First-principles data

With DFT (PBEsol), we obtain for orthorhombic TiIrSi in Pnma, orthorhombic (+2.4% axial strain in the [010] direction) a unit cell dimension a of 6.160 angstrom, a unit-cell edge length b of 3.937 angstrom, a c lattice constant of 7.135 angstrom, a theoretical density of 10.29 g cm⁻³, an average nearest-neighbor distance ⟨d$_{NN}$⟩ of 2.470 angstrom and a min. Si–1NN distance of 2.374 angstrom.
With DFT (PBEsol), we obtain for orthorhombic Mn$_2$FePtNi$_{12}$ in Pmmm, orthorhombic a unit cell dimension a of 3.516 angstrom, a unit-cell edge length b of 7.068 angstrom, a c lattice constant of 7.082 angstrom, a theoretical density of 10.05 g cm⁻³, an average nearest-neighbor distance ⟨d$_{NN}$⟩ of 2.468 angstrom and a min. Fe–1NN distance of 2.449 angstrom.
With DFT (PBE), we obtain for tetragonal ordered Hf$_{0.75}$Ti$_{0.25}$S$_2$ in P$\bar{4}$m2, tetragonal a unit cell dimension a of 4.340 angstrom, a c lattice constant of 12.70 angstrom, a theoretical density of 5.830 g cm⁻³ and an average nearest-neighbor distance ⟨d$_{NN}$⟩ of 2.503 angstrom.
Calculations on monoclinic CrPtO$_2$ in C2/m, monoclinic (-1% biaxial strain parallel to (010)) with DFT (PBEsol) yield a unit cell dimension a of 4.785 angstrom, a unit-cell edge length b of 2.934 angstrom, a c lattice constant of 6.240 angstrom, a theoretical density of 10.90 g cm⁻³, an average nearest-neighbor distance ⟨d$_{NN}$⟩ of 1.955 angstrom and a min. O–1NN distance of 1.945 angstrom.